manganite (HMnO2) (at p = 4 GPa) was studied in WC, where its maximum atom-resolved spin moment equals 3.395 μ_B.